Calculated properties

an Rh adatom on Rh(111) was studied in r2SCAN+rVV10 (remark: this method missed its lab check on metal adatoms; functionals disagree on its spin; the slab's magnetism may be an artefact), where its adsorption energy relative to the free atom (negative = bound) equals -4.167 eV.

Within PBE0-D3(BJ)/SMD//B3LYP-D4 with no outer waters, the aqueous conversion of [Ni(C2H7NO)2(H2O)2]²⁺ (octahedral, triplet, ligand bound by 2 alcohol OH and 2 amine N, protonated at coordinated alcohol O ×2) to [Ni(C2H7NO)2(H2O)3]²⁺ (octahedral, triplet, ligand bound by 1 alcohol OH and 2 amine N, protonated at alcohol O and coordinated alcohol O) (balanced by liquid water; ligand, in any protonation state: ethanolamine) (remark: not checked against measurements) is found to have a standard Gibbs energy difference (products − reactants) at 25 °C of 13.4 kJ/mol.

cyclo[C(CH₂CH₃)(SiCl)CHCHCHCH](ads) → cyclo[C(CH₂CH₃)(Si)CHCHCHCH](ads) + Cl(ads) over Si-terminated NiSi₂ (111) was studied in harmonic transition-state theory on rev-vdW-DF2 (remark: this method missed its lab check on barriers), where its log10(kf/s⁻¹) at 200 °C equals 4.1, its log10(kf/s⁻¹) at 300 °C equals 5.9, its log10(kf/s⁻¹) at 400 °C equals 7.1 and its lg(k_rev/s⁻¹) at 300 °C, site-normalised, unit coverages equals 5.0.

Within ωB97M-V//ωB97X-D3(BJ), the reactant complex of the gas-phase protolysis MoH2Cp2 + HCl → MoH2CpCl + CpH (singlet) (remark: not checked against measurements) is found to have a relative enthalpy ΔH at 298 K (isolated reactants taken as zero) of -32.3 kJ/mol.

the isolated neutral O–Kr diatomic system (lowest electronic state found, unrestricted calculation) was studied in scalar-relativistic LDA (remark: unlike r2SCAN's), where its twice the total spin projection (2S_z) at 0.5 Å equals 0.00 and its twice the total spin projection (2S_z) at 2 Å equals 0.00.

Within optB88-vdW//rev-vdW-DF2, Al(CH₃)F₂(ads) → AlF₂(ads) + CH₃(ads) on W(110) (remark: this method puts whole depositions too far uphill) is found to have a ΔE_rxn (species adsorbed separately) of -0.20 eV.

the gas-phase dissociation SiEt(OMe)3 → Si(OMe)3 + C2H5 was studied in ωB97M-V//ωB97X-D3(BJ) (remark: not checked against measurements), where its BDE at 0 K equals 4.04 eV.

Ti at the Σ13 (31-40)[0001] symmetric tilt grain boundary in hcp Ru (substituting for Ru 0.9 Å from the boundary plane, one solute atom per 0.83 nm²) was studied in r²SCAN (remark: this method missed its lab check), where its segregation energy relative to a substitutional site in bulk Ru (negative = favorable segregation) equals -0.47 eV.

Within r2SCAN+rVV10, vacancy-compensated Dy-doped ZrO₂ (monoclinic, P21/c) with 18.8% Dy on cation sites and 4.69% vacancies on O sites (stress-free, Zr₂₆Dy₆O₆₁ SQS supercell, one configuration) is found to have a mean Z* of Dy of 3.93 e, a mean Z* of Zr of 5.20 e and a mean Z* of O of -2.60 e.

Within transition-state theory on rev-vdW-DF2//r2SCAN+rVV10, dimethylbis(methylcyclopentadienyl)hafnium adsorbed on a-Si₃N₄ with 4.3 NH₂/nm² and 4.3 NH/nm² (slab cell with a surface area of 2.33 nm²) (remark: not checked against measurements; one patch of a glass that a learned potential made; the slab has a lower form) is found to have an Arrhenius activation energy Ea,des for desorption of the intact molecule, T = 250 °C of 0.64 eV, a log10 of the rate coefficient for molecular desorption in s⁻¹ at 150 °C of 10.2, a log10 of the rate coefficient for molecular desorption in s⁻¹ at 250 °C of 11.7 and a log10 of the rate coefficient for molecular desorption in s⁻¹ at 350 °C of 12.7.

The reaction [C6H6N]* + TiCl4 → Cl* + [C6H6N]TiCl3 at a full inhibitor layer of aniline (bound by aniline → C6H6N* + ½ H2; 4.5 per nm²) on bare TiN(100) slab (at a gas pressure of 10 Pa, in a 1.78 nm² simulation cell) was studied in transition-state theory on rev-vdW-DF2//r2SCAN+rVV10 (remark: not checked against measurements; from a constrained structure, not a true saddle; its electronic state is in doubt; the true top may be higher; with estimated vibrations), where its log10(r_net / s⁻¹) per site at 150 °C, competing reactions neglected equals -29.9, its log10(r_net / s⁻¹) per site at 250 °C, competing reactions neglected equals -24.4 and its log10(r_net / s⁻¹) per site at 350 °C, competing reactions neglected equals -20.6.

Within ωB97M-V//r2SCAN+rVV10, AlMe3 adsorbed on a free monolayer of MoSe2 (coverage 0.66 × 10¹⁴ cm⁻², molecular state) (remark: not checked against measurements) is found to have a ΔE_ads relative to ½ Al2(CH3)6(g) of -0.14 eV.

Fe_Ti in anatase titanium(IV) oxide (charge +2, spin 2, about Cs symmetry, nucleus: O with 1 Fe at 1.86 Å and 2 Ti at 1.99 to 2.01 Å, 1.86 Å from the atom with the most spin) was studied in r2SCAN on HSE06 geometries (remark: a lower, rearranged state exists), where its CQ(¹⁷O) equals -3.96 MHz and its atomic spin population (Voronoi partitioning) equals 0.073 electrons.

Within HSE, an H atom in an interstitial position near the boundary between monoclinic HfO₂(001) and amorphous SiO₂ (1.6 Å into the amorphous SiO2 from interface 1, bonded to 1 O at charge +1, bonded to 1 Si at charge -1, Fermi level at the VBM of monoclinic HfO2, against H2 molecules) (remark: one site in one model; includes a wider rearrangement of the stack; not checked against measurements) is found to have a formation energy (q = -1) of 4.55 eV.

Au adatom on freestanding monolayer 1T-PtSe₂ was studied in HSE (remark: such sites, shapes and spins missed their lab check), where its total magnetic moment (spin only) in charge state +1 equals 0.0 μ_B, its dNN(Au–Se), q = +1 equals 2.70 angstrom, its Au height above the top atomic layer in charge state +1 equals 1.75 angstrom, its net atomic charge of Au from Bader analysis, charge state +1 equals 0.22 e, its total magnetic moment (spin only) in charge state 0 equals 1 μ_B and its dNN(Au–Se), q = 0 equals 2.74 angstrom.

An O atom (neighbours In at 2.20 Å (which has 5 O), In at 2.21 Å (5 O), In at 2.30 Å (5 O), In at 2.37 Å (5 O); 2.26 Å from the defect) at an O vacancy holding one H (charge +1; as H on metal; the missing O was bonded to 4 In; nearest metals In at 1.9 Å, In at 2.3 Å, In at 2.3 Å, In at 2.4 Å and In at 3.8 Å) in amorphous In-Ga-Zn-O (In:Ga:Zn = 5:1:6) was studied in LAK ΔSCF on r2SCAN geometries (remark: not checked against measurements; a learned potential made the glass; without the cell's charged background, about 0.2 eV higher per unit of positive charge), where its EB(O 1s) − ⟨EB(O 1s, defect-free film)⟩ equals 0.24 eV.